The (001) surface plane of Ga4NbZr (space group Cmcm) (sites: 2) was studied in the study of adsorption in the RPA (on RPBE's orbitals and structures), where its E_top − E_other for CO (RPA, most favorable other site) equals -0.56 eV.